reaction MoHCp(CO)3* → MoCp(CO)3* + H* on Mo(110) precovered with 11.4 O per nm², lateral cell area: 1.75 nm² by rev-vdW-DF2 (remark: this method missed its lab check on clean surfaces' barriers; the layer has a lower arrangement that the search missed) → apparent activation energy relative to the gas-phase reactant -2.25 eV, transition-state energy relative to that on the clean surface, both referenced to the gas phase 3.21 eV
the reaction HCOOH* → COOH* + H* on Rh(111) precovered with 1.3 (Cp) per nm², 1.57 nm² cell by rev-vdW-DF2 (remark: this method missed its lab check on clean surfaces' barriers; any barrier to entering the layer is left out) → apparent activation energy relative to the gas-phase reactant -0.36 eV
reaction Ru(cymene)(chd)* → Ru(chd)* + cymene* on Ru(10-11), chd: 1,3-cyclohexadiene, cymene: p-cymene by RPBE//rev-vdW-DF2 (remark: the program warned about an electronic state; the path may rise further; only an estimate, as no saddle converged) → apparent activation energy relative to the gas-phase reactant 1.84 eV
the reaction Ir(CH2CHCH2)(CO)3* → Ir(CH2CHCH2)(CO)2* + CO* on Ir(111) precovered with 3.1 CH2CHCH2 per nm², 1.61 nm² cell by RPBE//rev-vdW-DF2 → apparent activation energy relative to the gas-phase reactant 0.66 eV
the reaction AlI3* → AlI2* + I* on Al/Ni-terminated NiAl(110) precovered with 3.2 PF3 per nm², 0.94 nm² cell by optB88-vdW//rev-vdW-DF2 (remark: the same calculation in rev-vdW-DF2 missed its lab check on clean surfaces' barriers; the saddle has no imaginary mode on a rigid slab; the layer rearranges into a higher form than its reference, and a lower one may exist; any barrier to entering the layer is left out; an earlier saddle may be higher) → apparent activation energy relative to the gas-phase reactant -1.28 eV